Calculated properties

DFT (r2SCAN) run on trigonal CrRbS2O8 [P-3] (remark: doubtful) finished: direction-averaged hole mass mh (harmonic mean) = 7.769 m0
r2SCAN+D4 run on triclinic Zn3P2O8 [P-1] finished: direction-averaged hole mass mh (harmonic mean) = 1.692 m0
r2SCAN+D3(BJ) run on monoclinic SnGeSSe3 [P21/m] finished: direction-averaged hole mass mh (harmonic mean) = 0.498 m0
DFT-LDA run on tetragonal Hf2GeSiO8 [P-4m2], +1.5% biaxial strain parallel to (001) finished: direction-averaged hole mass mh (harmonic mean) = 2.977 m0
SCC-DFTB+LJ (tight binding) run on C24H16S2 [P21/c], at 0.5 GPa (remark: doubtful) finished: direction-averaged hole mass mh (harmonic mean) = 5.031 m0
PBEsol+D3(BJ) run on orthorhombic GeO2 [Ama2] (remark: doubtful) finished: direction-averaged hole mass mh (harmonic mean) = 4.063 m0
rVV10 run on triclinic C6H6N2O2Te [P-1], +2% biaxial strain parallel to (001) finished: direction-averaged hole mass mh (harmonic mean) = 2.292 m0, strain-induced change in total energy = 0.425 meV atom⁻¹, average in-plane normal stress (+ tensile, − compressive) = 0.312 GPa
DFT (PBEsol) run on anti-Ruddlesden–Popper Ca4As2O [I4/mmm] finished: direction-averaged hole mass mh (harmonic mean) = 0.429 m0
rev-vdW-DF2 run on orthorhombic BSe [Fmm2] finished: direction-averaged hole mass mh (harmonic mean) = 0.636 m0, median photon energy of the optical transitions = 5.835 eV
SOGGA11 run on CH4N2Se [P4/nmm] finished: direction-averaged hole mass mh (harmonic mean) = 2.402 m0
DFT (r2SCAN) run on rhombohedral TaLaBa2O6 [R-3], +1.5% strain applied along the [1-100] axis (remark: doubtful) finished: direction-averaged hole mass mh (harmonic mean) = 1.655 m0
rVV10 run on rhombohedral COSe [R3m], +4.5% biaxial strain parallel to (10-10) (remark: doubtful) finished: direction-averaged hole mass mh (harmonic mean) = 2.097 m0
DFT (PBEsol) run on Sr2NiPtO6 [P-3m1], on the lattice of Ba2NiPtO6 (remark: doubtful) finished: direction-averaged hole mass mh (harmonic mean) = 2.768 m0
rev-vdW-DF2 run on trigonal Al6Te2Se3S [P3m1], +2% biaxial strain parallel to (0001) finished: direction-averaged hole mass mh (harmonic mean) = 0.369 m0, strain-induced change in total energy = 6.252 meV atom⁻¹, average in-plane normal stress (+ tensile, − compressive) = 1.878 GPa
DFT (r2SCAN) run on tetragonal Hf3Ca4O10 [I4/mmm] finished: direction-averaged hole mass mh (harmonic mean) = 1.383 m0
v2-sregTM run on hexagonal Al3Ga2B3N8 [P-6m2] finished: direction-averaged hole mass mh (harmonic mean) = 0.535 m0, median photon energy of the optical transitions = 6.677 eV